DFT results

At the DFT-r2SCAN level, TaNi6Cu (P-6m2) shows an electrons per atom (filled shells, Ta 5d) of 4.1, a band centre from the Fermi level (filled shells, Ta 5d) of -3.44 eV, an electrons per atom (filled shells, Ni 3d) of 8.9, a band centre from the Fermi level (filled shells, Ni 3d) of -1.90 eV, an electrons per atom (filled shells, Cu 3d) of 9.7 and a band centre from the Fermi level (filled shells, Cu 3d) of -2.81 eV.
According to r²SCAN+U, LaCuNb2O7Br (P4/mmm) has an electrons per atom (filled shells, Nb 4d) of 2.5, a band centre from the valence band top (filled shells, Nb 4d) of -4.84 eV, an electrons per atom (filled shells, O 2p) of 4.8, a band centre from the valence band top (filled shells, O 2p) of -3.40 eV, an electrons per atom (filled shells, Br 4p) of 5.5 and a band centre from the valence band top (filled shells, Br 4p) of -1.47 eV.
According to r²SCAN+rVV10, C32H22Cl2N2O4Pd (P-1) has an electrons per atom (filled shells, N 2p) of 3.5, a band centre from the valence band top (filled shells, N 2p) of -5.57 eV, an electrons per atom (filled shells, H 1s) of 0.7, a band centre from the valence band top (filled shells, H 1s) of -6.03 eV, an electrons per atom (filled shells, Pd 4d) of 8.7 and a band centre from the valence band top (filled shells, Pd 4d) of -1.60 eV.
According to r²SCAN+rVV10, C18H48Ge4Si (R3) has an electrons per atom (filled shells, Ge 4s) of 1.1, a band centre from the valence band top (filled shells, Ge 4s) of -7.59 eV, an electrons per atom (filled shells, Ge 4p) of 2.4, a band centre from the valence band top (filled shells, Ge 4p) of -2.14 eV, an electrons per atom (filled shells, Si 3p) of 2.1 and an electrons per atom (filled shells, C 2p) of 3.5.
At the DFT-r2SCAN level, KPbBrF2 (Cmcm) shows an electrons per atom (filled shells, K 3p) of 6.0, a band centre from the valence band top (filled shells, K 3p) of -11.24 eV, an electrons per atom (filled shells, Pb 6s) of 1.9, a band centre from the valence band top (filled shells, Pb 6s) of -5.23 eV, an electrons per atom (filled shells, Pb 6p) of 0.8 and a band centre from the valence band top (filled shells, Pb 6p) of -2.85 eV.
According to DFT-r2SCAN, Zn11GaSn (C2/m) has an electrons per atom (filled shells, Zn 3d) of 10, a band centre from the Fermi level (filled shells, Zn 3d) of -7.93 eV, an electrons per atom (filled shells, Ga 4s) of 1.6, a band centre from the Fermi level (filled shells, Ga 4s) of -7.06 eV, an electrons per atom (filled shells, Ga 4p) of 3.4 and a band centre from the Fermi level (filled shells, Ga 4p) of -4.35 eV.
At the DFT-r2SCAN level, LiLa3GeS7 (P63) shows an electrons per atom (filled shells, S 3p) of 4.7 and a band centre from the valence band top (filled shells, S 3p) of -1.95 eV.
At the r²SCAN+U level, Fe7O4(PO4)4 (P-1) shows an electrons per atom (filled shells, Fe 3d) of 5.7, a band centre from the valence band top (filled shells, Fe 3d) of -6.05 eV, an electrons per atom (filled shells, P 3p) of 1.0, a band centre from the valence band top (filled shells, P 3p) of -6.54 eV, an electrons per atom (filled shells, O 2p) of 5.1 and a band centre from the valence band top (filled shells, O 2p) of -4.05 eV.
According to DFT-r2SCAN, full-Heusler Fe2ZrSi has an electrons per atom (filled shells, Fe 3d) of 7.1, a band centre from the valence band top (filled shells, Fe 3d) of -1.48 eV, an electrons per atom (filled shells, Zr 4d) of 3.3, a band centre from the valence band top (filled shells, Zr 4d) of -2.85 eV, an electrons per atom (filled shells, Si 3p) of 3.0 and a band centre from the valence band top (filled shells, Si 3p) of -3.98 eV.
According to r²SCAN+U, Ba2UNbO6 (C2/m) has an electrons per atom (filled shells, Nb 4d) of 2.8, a band centre from the Fermi level (filled shells, Nb 4d) of -5.52 eV, an electrons per atom (filled shells, O 2p) of 4.9 and a band centre from the Fermi level (filled shells, O 2p) of -5.51 eV.
At the r²SCAN+rVV10 level, C7H14BrNO (P-1) shows an electrons per atom (filled shells, N 2p) of 3.3, a band centre from the valence band top (filled shells, N 2p) of -7.23 eV, an electrons per atom (filled shells, Br 4p) of 5.7 and a band centre from the valence band top (filled shells, Br 4p) of -0.22 eV.
At the DFT-r2SCAN level, Sc5O5N (C2/m) shows an electrons per atom (filled shells, Sc 3d) of 1.4, a band centre from the Fermi level (filled shells, Sc 3d) of -4.86 eV, an electrons per atom (filled shells, O 2p) of 5.0, a band centre from the Fermi level (filled shells, O 2p) of -6.15 eV, an electrons per atom (filled shells, N 2p) of 4.2 and a band centre from the Fermi level (filled shells, N 2p) of -4.91 eV.
According to DFT-r2SCAN, NpIr2P2 (P4/nmm) has an electrons per atom (filled shells, P 3p) of 3.4 and a band centre from the Fermi level (filled shells, P 3p) of -5.39 eV.
At the r²SCAN+rVV10 level, Y4Cu3Bi8 (P-4m2) shows an electrons per atom (filled shells, Bi 6p) of 3.5 and a band centre from the Fermi level (filled shells, Bi 6p) of -2.90 eV.
According to DFT-r2SCAN, IrPtZnAl (P4mm) has an electrons per atom (filled shells, Ir 5d) of 8.3, a band centre from the Fermi level (filled shells, Ir 5d) of -3.38 eV, an electrons per atom (filled shells, Pt 5d) of 9.2, a band centre from the Fermi level (filled shells, Pt 5d) of -4.15 eV, an electrons per atom (filled shells, Zn 3d) of 10 and a band centre from the Fermi level (filled shells, Zn 3d) of -7.68 eV.
According to r²SCAN+U, BaW16O42(P2O7)2 (C2/m) has an electrons per atom (filled shells, Ba 5p) of 6.0, a band centre from the Fermi level (filled shells, Ba 5p) of -13.64 eV, an electrons per atom (filled shells, W 5d) of 3.1, a band centre from the Fermi level (filled shells, W 5d) of -6.60 eV, an electrons per atom (filled shells, P 3p) of 0.9 and a band centre from the Fermi level (filled shells, P 3p) of -8.39 eV.
According to DFT-r2SCAN, ZrNbAs (Pmmn) has an electrons per atom (filled shells, As 4p) of 3.6 and a band centre from the Fermi level (filled shells, As 4p) of -4.55 eV.
According to DFT-r2SCAN, Np4PuS10 (I4/m) has an electrons per atom (filled shells, S 3p) of 4.4 and a band centre from the valence band top (filled shells, S 3p) of -2.42 eV.
According to r²SCAN+U+rVV10, Cs2AgNiCl6 (I4/mmm) has an electrons per atom (filled shells, Cs 5p) of 6.0, a band centre from the Fermi level (filled shells, Cs 5p) of -6.44 eV, an electrons per atom (filled shells, Ag 4d) of 9.6, a band centre from the Fermi level (filled shells, Ag 4d) of -3.32 eV, an electrons per atom (filled shells, Ni 3d) of 8.3 and a band centre from the Fermi level (filled shells, Ni 3d) of -3.79 eV.
At the DFT-r2SCAN level, YPd2Al2 (I4/mmm) shows an electrons per atom (filled shells, Y 4d) of 1.8, a band centre from the Fermi level (filled shells, Y 4d) of -2.35 eV, an electrons per atom (filled shells, Pd 4d) of 9.3, a band centre from the Fermi level (filled shells, Pd 4d) of -3.89 eV, an electrons per atom (filled shells, Al 3p) of 2.2 and a band centre from the Fermi level (filled shells, Al 3p) of -3.44 eV.
According to DFT-r2SCAN, MoInSn (Fddd) has an electrons per atom (filled shells, Mo 4d) of 5.5, a band centre from the Fermi level (filled shells, Mo 4d) of -2.33 eV, an electrons per atom (filled shells, In 5s) of 1.1, a band centre from the Fermi level (filled shells, In 5s) of -5.71 eV, an electrons per atom (filled shells, In 5p) of 1.9 and a band centre from the Fermi level (filled shells, In 5p) of -3.55 eV.
At the DFT-r2SCAN level, Ba2InRuO6 (Fm-3m) shows an electrons per atom (filled shells, Ru 4d) of 5.6, a band centre from the valence band top (filled shells, Ru 4d) of -4.16 eV, an electrons per atom (filled shells, O 2p) of 5.1 and a band centre from the valence band top (filled shells, O 2p) of -2.56 eV.
At the DFT-r2SCAN level, Mo2Mn4Ga3C3 (C2/c) shows an electrons per atom (filled shells, Ga 4p) of 2.3, a band centre from the Fermi level (filled shells, Ga 4p) of -3.79 eV, an electrons per atom (filled shells, C 2p) of 3.3 and a band centre from the Fermi level (filled shells, C 2p) of -5.13 eV.
According to DFT-r2SCAN, LaZnGa2 (Pnma) has an electrons per atom (filled shells, La 5d) of 2.2, a band centre from the Fermi level (filled shells, La 5d) of -2.01 eV, an electrons per atom (filled shells, La 4f) of 0.1, a band centre from the Fermi level (filled shells, La 4f) of -1.45 eV, an electrons per atom (filled shells, Zn 3d) of 9.9 and a band centre from the Fermi level (filled shells, Zn 3d) of -7.36 eV.